Computed values

With vdW-DF-cx, we obtain for SrTiNi2Sb2 (space group #160) a N(E) within ~0.4 eV of EF of 0.309 states/eV per atom.
Calculations on S incorporated on the N sublattice (SN) in rock-salt titanium nitride (1/16 substitution) with GGA-PBE yield a N(E) within ~0.4 eV of EF of 0.435 states/eV per atom.
Calculations on F incorporated on the O sublattice (FO) (site 2 of 2) in Ru2O3 (ruthenium(III) oxide) (space group #15) (4.17% F doping) with r2SCAN meta-GGA yield a N(E) within ~0.4 eV of EF of 0.373 states/eV per atom.
Calculations on NbW3Se2S6 (space group #6) with rev-vdW-DF2 yield a N(E) within ~0.4 eV of EF of 0.364 states/eV per atom.